Task: estimate the r²SCAN result for Ta4SiC2P in P-6m2.
Answer: number of 3p electrons per phosphorus atom in filled states 3.7 and EF-referenced center of mass of the occupied P 3p partial DOS -4.75 eV

Q: What does r²SCAN give for Cu2ZnMnS4 in I-42m?
A: The number of 3p electrons per sulfur atom in filled states is 5.0 and the EF-referenced center of mass of the occupied S 3p partial DOS is -3.41 eV.

Q: What does r²SCAN give for ScNi6Ge6 in P6/mmm?
A: The number of 4p electrons per germanium atom in filled states is 2.9 and the EF-referenced center of mass of the occupied Ge 4p partial DOS is -4.34 eV.

Task: estimate the r²SCAN result for Hf3RhPd2Al3 in P-62m.
Answer: number of 3p electrons per aluminum atom in filled states 2.3 and EF-referenced center of mass of the occupied Al 3p partial DOS -3.25 eV

Q: What does r²SCAN+rVV10 give for B1 cesium iodide?
A: The number of 5p electrons per cesium atom in filled states is 6.0, the normalized first moment of the occupied Cs 5p projected density of states about the VBM is -6.81 eV, the number of 5p electrons per iodine atom in filled states is 5.8 and the normalized first moment of the occupied I 5p projected density of states about the VBM is -0.32 eV.

Q: What does r²SCAN give for Ca3Au2Ge4 in C2/m?
A: The number of 5d electrons per gold atom in filled states is 9.7, the EF-referenced center of mass of the occupied Au 5d partial DOS is -5.23 eV, the number of 4s electrons per germanium atom in filled states is 1.5, the EF-referenced center of mass of the occupied Ge 4s partial DOS is -8.78 eV, the number of 4p electrons per germanium atom in filled states is 3.4 and the EF-referenced center of mass of the occupied Ge 4p partial DOS is -2.91 eV.

Q: What does r²SCAN give for YScPtZn in F-43m?
A: The number of 4d electrons per yttrium atom in filled states is 2.5, the EF-referenced center of mass of the occupied Y 4d partial DOS is -2.51 eV, the number of 3d electrons per scandium atom in filled states is 1.8, the EF-referenced center of mass of the occupied Sc 3d partial DOS is -2.12 eV, the number of 5d electrons per platinum atom in filled states is 9.0 and the EF-referenced center of mass of the occupied Pt 5d partial DOS is -3.60 eV.

Q: What does r²SCAN give for HfTi2Pt9 in P4/mmm?
A: The number of 5d electrons per hafnium atom in filled states is 2.9, the EF-referenced center of mass of the occupied Hf 5d partial DOS is -4.51 eV, the number of 3d electrons per titanium atom in filled states is 2.7, the EF-referenced center of mass of the occupied Ti 3d partial DOS is -3.58 eV, the number of 5d electrons per platinum atom in filled states is 8.9 and the EF-referenced center of mass of the occupied Pt 5d partial DOS is -4.22 eV.

Q: What does r²SCAN give for Nb4InC2Se in P-6m2?
A: The number of 4d electrons per niobium atom in filled states is 4.1, the EF-referenced center of mass of the occupied Nb 4d partial DOS is -3.48 eV, the number of 5s electrons per indium atom in filled states is 1.1, the EF-referenced center of mass of the occupied In 5s partial DOS is -5.88 eV, the number of 5p electrons per indium atom in filled states is 2.1 and the EF-referenced center of mass of the occupied In 5p partial DOS is -3.06 eV.

Task: estimate the r²SCAN+U result for MgGa2VO6 in P1.
Answer: number of 2p electrons per oxygen atom in filled states 5.0 and normalized first moment of the occupied O 2p projected density of states about the VBM -3.52 eV

Task: estimate the r²SCAN+rVV10 result for Tl2PbGeS4 in P21/c.
Answer: number of 4s electrons per germanium atom in filled states 1.2, normalized first moment of the occupied Ge 4s projected density of states about the VBM -9.89 eV, number of 4p electrons per germanium atom in filled states 2.2, number of 3p electrons per sulfur atom in filled states 4.6 and normalized first moment of the occupied S 3p projected density of states about the VBM -2.08 eV

Task: estimate the r²SCAN result for Hf3FeCo8 in R3m.
Answer: number of 5d electrons per hafnium atom in filled states 3.3, EF-referenced center of mass of the occupied Hf 5d partial DOS -2.85 eV, number of 3d electrons per iron atom in filled states 6.6, EF-referenced center of mass of the occupied Fe 3d partial DOS -3.29 eV, number of 3d electrons per cobalt atom in filled states 7.8 and EF-referenced center of mass of the occupied Co 3d partial DOS -2.65 eV

Task: estimate the r²SCAN result for BaAu10Sn in Pmmm.
Answer: number of 5p electrons per tin atom in filled states 2.5 and EF-referenced center of mass of the occupied Sn 5p partial DOS -3.03 eV

Task: estimate the r²SCAN+rVV10 result for C13H9ClOS in P2_1.
Answer: number of 2p electrons per carbon atom in filled states 2.8, normalized first moment of the occupied C 2p projected density of states about the VBM -4.79 eV, number of 1s electrons per hydrogen atom in filled states 0.7, normalized first moment of the occupied H 1s projected density of states about the VBM -6.06 eV, number of 2p electrons per oxygen atom in filled states 4.6 and normalized first moment of the occupied O 2p projected density of states about the VBM -3.05 eV

Task: estimate the r²SCAN+rVV10 result for Ca2CeThAs4 in P2/m.
Answer: number of 4s electrons per arsenic atom in filled states 1.6, normalized first moment of the occupied As 4s projected density of states about the VBM -9.41 eV, number of 4p electrons per arsenic atom in filled states 4.1 and normalized first moment of the occupied As 4p projected density of states about the VBM -1.36 eV

Task: estimate the r²SCAN result for Y8GaSn2 in C2/m.
Answer: number of 4d electrons per yttrium atom in filled states 2.0, EF-referenced center of mass of the occupied Y 4d partial DOS -1.36 eV, number of 4s electrons per gallium atom in filled states 1.2, EF-referenced center of mass of the occupied Ga 4s partial DOS -6.45 eV, number of 4p electrons per gallium atom in filled states 2.6 and EF-referenced center of mass of the occupied Ga 4p partial DOS -1.77 eV

Task: estimate the r²SCAN result for La2Rh4Ge3As in P-4m2.
Answer: number of 4p electrons per arsenic atom in filled states 3.4 and EF-referenced center of mass of the occupied As 4p partial DOS -4.12 eV

Q: What does r²SCAN give for La2Ni3Zn in Fmmm?
A: The number of 5d electrons per lanthanum atom in filled states is 2.4, the EF-referenced center of mass of the occupied La 5d partial DOS is -2.28 eV, the number of 4f electrons per lanthanum atom in filled states is 0.2, the EF-referenced center of mass of the occupied La 4f partial DOS is -1.64 eV, the number of 3d electrons per nickel atom in filled states is 8.9 and the EF-referenced center of mass of the occupied Ni 3d partial DOS is -1.74 eV.

Q: What does r²SCAN+rVV10 give for osmium tetracarbonyl dichloride in C2/c?
A: The number of 3p electrons per chlorine atom in filled states is 5.5 and the normalized first moment of the occupied Cl 3p projected density of states about the VBM is -1.07 eV.

Task: estimate the r²SCAN result for Ti3V2P3 in P63/mcm.
Answer: number of 3d electrons per titanium atom in filled states 3.1, EF-referenced center of mass of the occupied Ti 3d partial DOS -2.29 eV, number of 3d electrons per vanadium atom in filled states 4.1, EF-referenced center of mass of the occupied V 3d partial DOS -2.36 eV, number of 3p electrons per phosphorus atom in filled states 3.8 and EF-referenced center of mass of the occupied P 3p partial DOS -4.94 eV

Task: estimate the r²SCAN+rVV10 result for ZrTa2Te6 in C2/m.
Answer: number of 4d electrons per zirconium atom in filled states 3.0, EF-referenced center of mass of the occupied Zr 4d partial DOS -2.86 eV, number of 5d electrons per tantalum atom in filled states 4.0, EF-referenced center of mass of the occupied Ta 5d partial DOS -2.87 eV, number of 5s electrons per tellurium atom in filled states 1.8 and EF-referenced center of mass of the occupied Te 5s partial DOS -11.56 eV

Q: What does r²SCAN give for ScZr2As2 in P4/mbm?
A: The number of 4p electrons per arsenic atom in filled states is 3.8 and the EF-referenced center of mass of the occupied As 4p partial DOS is -3.87 eV.

Q: What does r²SCAN+rVV10 give for Sr6IrAu in C2/m?
A: The number of 5d electrons per iridium atom in filled states is 9.0, the EF-referenced center of mass of the occupied Ir 5d partial DOS is -1.85 eV, the number of 5d electrons per gold atom in filled states is 9.9 and the EF-referenced center of mass of the occupied Au 5d partial DOS is -4.90 eV.

Task: estimate the r²SCAN result for Pd6PtBi2 in C2/m.
Answer: number of 4d electrons per palladium atom in filled states 9.4, EF-referenced center of mass of the occupied Pd 4d partial DOS -2.54 eV, number of 5d electrons per platinum atom in filled states 9.2, EF-referenced center of mass of the occupied Pt 5d partial DOS -2.54 eV, number of 6s electrons per bismuth atom in filled states 1.7 and EF-referenced center of mass of the occupied Bi 6s partial DOS -11.13 eV

Task: estimate the r²SCAN result for TiWMnFe in F-43m.
Answer: number of 3d electrons per titanium atom in filled states 2.9, EF-referenced center of mass of the occupied Ti 3d partial DOS -2.41 eV, number of 5d electrons per tungsten atom in filled states 5.0, EF-referenced center of mass of the occupied W 5d partial DOS -3.11 eV, number of 3d electrons per manganese atom in filled states 6.0 and EF-referenced center of mass of the occupied Mn 3d partial DOS -2.03 eV

Q: What does r²SCAN give for MgAg6Au in P4/mmm?
A: The number of 4d electrons per silver atom in filled states is 9.9, the EF-referenced center of mass of the occupied Ag 4d partial DOS is -4.96 eV, the number of 5d electrons per gold atom in filled states is 9.8 and the EF-referenced center of mass of the occupied Au 5d partial DOS is -4.34 eV.

Q: What does r²SCAN give for Sr2GaAl2 in C2/m?
A: The number of 4s electrons per gallium atom in filled states is 1.2, the EF-referenced center of mass of the occupied Ga 4s partial DOS is -6.47 eV, the number of 4p electrons per gallium atom in filled states is 2.8, the EF-referenced center of mass of the occupied Ga 4p partial DOS is -1.92 eV, the number of 3p electrons per aluminum atom in filled states is 2.6 and the EF-referenced center of mass of the occupied Al 3p partial DOS is -1.67 eV.

Q: What does r²SCAN give for CoPt5 in C2/m?
A: The number of 3d electrons per cobalt atom in filled states is 7.6, the EF-referenced center of mass of the occupied Co 3d partial DOS is -2.81 eV, the number of 5d electrons per platinum atom in filled states is 9.0 and the EF-referenced center of mass of the occupied Pt 5d partial DOS is -3.50 eV.

Q: What does r²SCAN give for K2Nd2IrO7 in R-3c?
A: The number of 3p electrons per potassium atom in filled states is 6.0, the normalized first moment of the occupied K 3p projected density of states about the VBM is -12.13 eV, the number of 5d electrons per neodymium atom in filled states is 1.2, the normalized first moment of the occupied Nd 5d projected density of states about the VBM is -2.30 eV, the number of 5d electrons per iridium atom in filled states is 6.0 and the normalized first moment of the occupied Ir 5d projected density of states about the VBM is -4.91 eV.

Task: estimate the r²SCAN result for Y3Ga4Al2 in C2/m.
Answer: number of 4d electrons per yttrium atom in filled states 2.0, EF-referenced center of mass of the occupied Y 4d partial DOS -1.91 eV, number of 4s electrons per gallium atom in filled states 1.0, EF-referenced center of mass of the occupied Ga 4s partial DOS -7.19 eV, number of 4p electrons per gallium atom in filled states 2.4 and EF-referenced center of mass of the occupied Ga 4p partial DOS -2.67 eV

Q: What does r²SCAN give for Ba8Pd5Pt in I-4?
A: The number of 5p electrons per barium atom in filled states is 6.0, the EF-referenced center of mass of the occupied Ba 5p partial DOS is -14.05 eV, the number of 4d electrons per palladium atom in filled states is 9.7, the EF-referenced center of mass of the occupied Pd 4d partial DOS is -2.64 eV, the number of 5d electrons per platinum atom in filled states is 9.5 and the EF-referenced center of mass of the occupied Pt 5d partial DOS is -2.74 eV.

Task: estimate the r²SCAN result for YMgSe2 in R3m.
Answer: number of 4d electrons per yttrium atom in filled states 2.1, number of 4p electrons per selenium atom in filled states 5.0 and EF-referenced center of mass of the occupied Se 4p partial DOS -4.60 eV